DFT results

- C2GaSnZr4(11-20) slab (P-6m2), 6.6 Å film: LDA N(E) within ~0.2 eV of E_F 0.699 states/eV per atom
- MgNiO7P2 (C2), neutral vacant oxygen site (site 3 of 4), 33-atom cell, from the pure elements: PBEsol formation energy E_f 4.1 eV
- KN3(10-10) slab (R-3m), 10.7 Å film: r²SCAN calculated E_g 2.6 eV
- PbFCl-type FNdS: PBEsol maximum atom-resolved spin moment 2.872 Bohr magnetons
- GaAlN2, (010) film, about 8 Å thick: TASK conduction band minimum below the vacuum level 1.4 eV
- Pd2Se3, two-dimensional (2D) nanosheet: HSE06 conduction band minimum below the vacuum level 4.2 eV
- SbSc2(101) slab (P4/nmm), 11.0 Å film: r²SCAN average nearest-neighbour interatomic distance 2.902 Å, slab thickness d between the centres of the outermost atoms 9.447 Å, minimum interatomic distance 2.773 Å
- AuCs2CuI6(100) slab (I4/mmm), 4.0 Å film: r2SCAN+D4 (remark: doubtful: it includes the strain energy of another functional's geometry) surface energy σ 0.2 J/m²